DFT results

The (10$\bar{1}$0) surface plane of trigonal Bi$_2$ScEr [P$\bar{3}$m1] was studied in r2SCAN (remark: on (10−10), with the saddle 0.22 eV below the gas), where its r2SCAN NH$_3$(g) dissociative chemisorption barrier equals 0.00 eV.